When a neutral V vacancy (6-fold site) in WVS3Te (space group P3m1) (36-atom cell) is calculated with r²SCAN+D3(BJ), the density of states within about 0.4 eV of the Fermi level is 0.263 states/eV per atom, the spin polarisation near the Fermi level is -2.40 %, the net spin moment of the cell is 3.695 μB and the largest spin moment on one atom is 1.040 μB.
We ran r²SCAN+SOC on a neutral Zn-on-Ge antisite defect in ZnAg2GeTe4 (space group I-42m) (32-atom cell) and found that its density of states within about 0.4 eV of the Fermi level is 0.314 states/eV per atom.
We ran rev-vdW-DF2 on In substituting for Mg (10-fold site) in SnPtMg4 (space group R-3m) (3.57% In) (remark: doubtful: the k-mesh, or the interpolation on it, may be too coarse) and found that its density of states within about 0.4 eV of the Fermi level is 0.353 states/eV per atom.
We ran v2-sregTM on Pt5Ta3 (space group Cmmm) and found that its density of states within about 0.4 eV of the Fermi level is 0.663 states/eV per atom.
When Au substituting for Ni in NiRu3 (space group P-6m2) (1 in 9) is calculated with PBEsol, the density of states within about 0.4 eV of the Fermi level is 1.002 states/eV per atom.
When Ga substituting for B (site 3 of 4) in NiCo2FeB4 (space group Pm) (1 in 16) is calculated with OFR2, the density of states within about 0.4 eV of the Fermi level is 0.424 states/eV per atom.
When a neutral Zr-on-Li antisite defect (site 1 of 2) in ZrMnLi2Se4 (space group P2/m) (32-atom cell) is calculated with r2SCAN (remark: not the ground state), the density of states within about 0.4 eV of the Fermi level is 0.169 states/eV per atom, the spin polarisation near the Fermi level is -35.26 %, the net spin moment of the cell is 18.86 μB and the largest spin moment on one atom is 4.494 μB.
When Cu substituting for Co in Heusler TiCo2Al (space group Fm-3m) (1 in 16) is calculated with r2SCAN, the density of states within about 0.4 eV of the Fermi level is 0.355 states/eV per atom, the net spin moment of the cell is 10 μB and the largest spin moment on one atom is 1.035 μB.
When a neutral Pd vacancy (site 3 of 4) in VPd9Zn2 (space group P4/mmm) (48-atom cell) is calculated with r2SCAN, the density of states within about 0.4 eV of the Fermi level is 0.824 states/eV per atom.
We ran r2SCAN on a neutral In-on-Zr antisite defect (8-fold site) in In3Zr5 (space group P6_3/mcm) (32-atom cell) and found that its density of states within about 0.4 eV of the Fermi level is 0.904 states/eV per atom.
We ran HISS on Zr substituting for Sn in zeta′-SnAu5 (1 in 4) and found that its density of states within about 0.4 eV of the Fermi level is 0.259 states/eV per atom.
We ran optB88-vdW on Al substituting for Si (site 1 of 3) in Y2Ir3Si5 (space group C2/c) (1 in 20) and found that its density of states within about 0.4 eV of the Fermi level is 0.373 states/eV per atom.
We ran optB86b-vdW on Zn8Cr (space group I4/mmm) and found that its density of states within about 0.4 eV of the Fermi level is 0.342 states/eV per atom, its spin polarisation near the Fermi level is 1.86 % and its largest spin moment on one atom is 3.051 μB.
We ran optB86b-vdW on Zr substituting for Hf in RhV3Hf2 (space group R-3m) (1 in 8) (remark: doubtful: the average over energy may be far from the value at the Fermi level itself, and can even change the other way) and found that its density of states within about 0.4 eV of the Fermi level is 0.964 states/eV per atom.
When Al2CrTi3C2 (space group P3m1) is calculated with LDA, the density of states within about 0.4 eV of the Fermi level is 0.495 states/eV per atom.
We ran r2SCAN on SnIn2Pd2RhY3 (space group Cm) and found that its density of states within about 0.4 eV of the Fermi level is 0.607 states/eV per atom.